First-principles data

At the BEEF-vdW, on RPBE's structures level, the (10-10) facet of Pt3Te8 (R-3) (remark: relaxed again to a volume 8% larger than its try's) shows a ΔE_ads of H* (DFT, BEEF-vdW) of 0.09 eV, a ΔE_ads of S* (DFT, BEEF-vdW) of 0.08 eV and an E_ads(H) − E_ads(S) (BEEF-vdW) of 0.01 eV.
According to BEEF-vdW, on RPBE's structures, the (10-10) facet of HoPd2Al3 (P6/mmm) has a ΔE_ads of H* (DFT, BEEF-vdW) of -0.53 eV, a BEEF-vdW adsorption energy of CO of -1.52 eV and a BEEF-vdW adsorption energy difference E_ads(H) − E_ads(CO) of 0.99 eV.
At the BEEF-vdW, on RPBE's structures level, the (201) facet of W3B2 (P4/mbm) shows a ΔE_ads of H* (DFT, BEEF-vdW) of -0.59 eV.
At the BEEF-vdW, on RPBE's structures level, the (011) facet of NiPdSi2 (P21/m) (slab: large) shows a ΔE_ads of H* (DFT, BEEF-vdW) of -0.56 eV, a ΔE_ads of S* (DFT, BEEF-vdW) of -1.039 eV and an E_ads(H) − E_ads(S) (BEEF-vdW) of 0.48 eV.
At the BEEF-vdW, on RPBE's structures level, the (11-1) facet of Ti5VC3 (C2/m) shows a ΔE_ads of H* (DFT, BEEF-vdW) of -1.26 eV.
According to BEEF-vdW, on RPBE's structures, the (111) facet of Ni7Si (Fm-3m) has a ΔE_ads of H* (DFT, BEEF-vdW) of -0.50 eV, a ΔE_ads of S* (DFT, BEEF-vdW) of -1.89 eV and an E_ads(H) − E_ads(S) (BEEF-vdW) of 1.39 eV.
At the BEEF-vdW, on RPBE's structures level, the (110) facet of Sc4Pd3In (Im-3m) (slab: large) shows a ΔE_ads of H* (DFT, BEEF-vdW) of -0.63 eV, a ΔE_ads of O* (DFT, BEEF-vdW) of -2.75 eV and an E_ads(H) − E_ads(O) (BEEF-vdW) of 2.12 eV.
According to BEEF-vdW, on RPBE's structures, the (001) facet of NbSiAs (P4/nmm) has a ΔE_ads of H* (DFT, BEEF-vdW) of 0.13 eV.
At the BEEF-vdW, on RPBE's structures level, the (010) facet of monoclinic Nb6C5 (C2/m) shows a ΔE_ads of H* (DFT, BEEF-vdW) of -0.61 eV, a BEEF-vdW adsorption energy of OH of -1.11 eV and a BEEF-vdW adsorption energy difference E_ads(H) − E_ads(OH) of 0.50 eV.
At the BEEF-vdW, on RPBE's structures level, the (001) facet of La2Pd2Ga (Immm) shows a ΔE_ads of H* (DFT, BEEF-vdW) of -0.28 eV, a BEEF-vdW adsorption energy of CO of -0.99 eV and a BEEF-vdW adsorption energy difference E_ads(H) − E_ads(CO) of 0.71 eV.
At the BEEF-vdW, on RPBE's structures level, the (132) facet of Ho2Ni3Ga5 (Cmc21) shows a ΔE_ads of H* (DFT, BEEF-vdW) of -0.35 eV, a BEEF-vdW adsorption energy of CO of -1.60 eV and a BEEF-vdW adsorption energy difference E_ads(H) − E_ads(CO) of 1.25 eV.
At the BEEF-vdW, on RPBE's structures level, the (001) facet of TaPd12In3 (P4/mmm) shows a ΔE_ads of H* (DFT, BEEF-vdW) of -0.08 eV, a ΔE_ads of O* (DFT, BEEF-vdW) of 1.12 eV and an E_ads(H) − E_ads(O) (BEEF-vdW) of -1.19 eV.
According to BEEF-vdW, on RPBE's structures, the (10-10) facet of ScNi5 (P6/mmm) has a ΔE_ads of H* (DFT, BEEF-vdW) of -0.69 eV, a ΔE_ads of S* (DFT, BEEF-vdW) of -3.11 eV and an E_ads(H) − E_ads(S) (BEEF-vdW) of 2.42 eV.
At the BEEF-vdW, on RPBE's structures level, the (110) facet of Nb3Al2C (P4132) shows a ΔE_ads of H* (DFT, BEEF-vdW) of -0.86 eV, a ΔE_ads of N* (DFT, BEEF-vdW) of -1.60 eV and an E_ads(H) − E_ads(N) (BEEF-vdW) of 0.74 eV.
At the BEEF-vdW, on RPBE's structures level, the (100) surface of Sc3ZnO (Pm-3m) shows a ΔE_ads of H* (DFT, BEEF-vdW) of -0.88 eV.
According to BEEF-vdW, on RPBE's structures, the (201) surface of Th2Au2Sn (P4/mbm) has a ΔE_ads of H* (DFT, BEEF-vdW) of -0.57 eV, a BEEF-vdW adsorption energy of CO of -1.76 eV and a BEEF-vdW adsorption energy difference E_ads(H) − E_ads(CO) of 1.19 eV.
According to BEEF-vdW, on RPBE's structures, the (11-20) facet of Ti3Se4 (P63/m) (slab: large) has a ΔE_ads of H* (DFT, BEEF-vdW) of -0.57 eV.
According to BEEF-vdW, on RPBE's structures, the (100) facet of chromium monosilicide (P213) has a ΔE_ads of H* (DFT, BEEF-vdW) of -0.21 eV, a BEEF-vdW adsorption energy of CO of -1.35 eV and a BEEF-vdW adsorption energy difference E_ads(H) − E_ads(CO) of 1.14 eV.
According to BEEF-vdW, on RPBE's structures, the (001) facet of Ti2Be2Ga (P4/mbm) (slab: large) has a ΔE_ads of H* (DFT, BEEF-vdW) of -1.23 eV, a BEEF-vdW adsorption energy of CO of -3.55 eV and a BEEF-vdW adsorption energy difference E_ads(H) − E_ads(CO) of 2.31 eV.
At the BEEF-vdW, on RPBE's structures level, the (0001) facet of Bi2Se (P-3m1) shows a ΔE_ads of H* (DFT, BEEF-vdW) of 0.10 eV.
According to BEEF-vdW, on RPBE's structures, the (101) facet of LiDy2Pd5 (I4/mmm) has a ΔE_ads of H* (DFT, BEEF-vdW) of -0.59 eV.
According to BEEF-vdW, on RPBE's structures, the (001) facet of ε-tricopper antimonide has a ΔE_ads of H* (DFT, BEEF-vdW) of -0.10 eV, a BEEF-vdW adsorption energy of OOH of 3.59 eV and a BEEF-vdW adsorption energy difference E_ads(H) − E_ads(OOH) of -3.69 eV.
At the BEEF-vdW, on RPBE's structures level, the (100) facet of rock-salt tantalum carbide (slab: large) shows a ΔE_ads of H* (DFT, BEEF-vdW) of 0.11 eV.
At the BEEF-vdW, on RPBE's structures level, the (301) surface of Fe4Ni5 (I4/mmm) shows a ΔE_ads of H* (DFT, BEEF-vdW) of 0.00 eV, a ΔE_ads of S* (DFT, BEEF-vdW) of -1.56 eV and an E_ads(H) − E_ads(S) (BEEF-vdW) of 1.56 eV.
At the BEEF-vdW, on RPBE's structures level, the (001) facet of HfNi2Si3 (I4/mmm) (slab: large) shows a ΔE_ads of H* (DFT, BEEF-vdW) of -0.53 eV.
At the BEEF-vdW, on RPBE's structures level, the (111) facet of Au7Sb (Fm-3m) shows a ΔE_ads of H* (DFT, BEEF-vdW) of 0.26 eV, a BEEF-vdW adsorption energy of OOH of 3.57 eV and a BEEF-vdW adsorption energy difference E_ads(H) − E_ads(OOH) of -3.32 eV.
According to BEEF-vdW, on RPBE's structures, the (10-14) facet of Ni3Si4 (R-3m) has a ΔE_ads of H* (DFT, BEEF-vdW) of -0.43 eV, a ΔE_ads of S* (DFT, BEEF-vdW) of -1.44 eV and an E_ads(H) − E_ads(S) (BEEF-vdW) of 1.01 eV.
At the BEEF-vdW, on RPBE's structures level, the (110) facet of Cu3SbSe4 (P-43m) shows a ΔE_ads of H* (DFT, BEEF-vdW) of -0.11 eV, a BEEF-vdW adsorption energy of CO of -0.53 eV and a BEEF-vdW adsorption energy difference E_ads(H) − E_ads(CO) of 0.42 eV.
At the BEEF-vdW, on RPBE's structures level, the (10-10) facet of CsMo3S3 (P63/m) (remark: relaxed again to a volume 10% larger than its try's) shows a ΔE_ads of H* (DFT, BEEF-vdW) of 0.98 eV, a ΔE_ads of S* (DFT, BEEF-vdW) of 0.55 eV and an E_ads(H) − E_ads(S) (BEEF-vdW) of 0.42 eV.
According to BEEF-vdW, on RPBE's structures, the (114) facet of Pt4Cu3Al (I4/mmm) (slab: large) has a ΔE_ads of H* (DFT, BEEF-vdW) of -0.30 eV, a ΔE_ads of S* (DFT, BEEF-vdW) of -1.32 eV and an E_ads(H) − E_ads(S) (BEEF-vdW) of 1.01 eV.
At the BEEF-vdW, on RPBE's structures level, the (010) facet of Sr3Cu2Ge3 (Cmcm) shows a ΔE_ads of H* (DFT, BEEF-vdW) of -0.33 eV.
At the BEEF-vdW, on RPBE's structures level, the (0001) facet of Lu3Th (P63/mmc) shows a ΔE_ads of H* (DFT, BEEF-vdW) of -0.88 eV.